Computed values

| compound | symmetry | case | theory | remark | W_sep(with Te) − W_sep(pure) per Te atom for rigid cleavage [eV] | maximum traction under rigid separation (estimated at the PBEsol peak-traction opening) [GPa] | relative shift of the maximum traction from the pure-crystal value, estimated at the opening of maximum traction in PBEsol [%] |
|---|---|---|---|---|---|---|---|
| hexagonal Co | P6₃/mmc, no. 194 | brittle cleavage along a (0001) sheet of Te solutes occupying Co lattice sites, Te coverage 4.78 atoms nm⁻² or 1 per 4 primitive 1×1 cells, no net cell charge, cleavage through a 1.98 Å interlayer gap | RPBE on rescaled PBEsol geometries | not checked against measurements | -1.77 | 20.7 | -28.5 |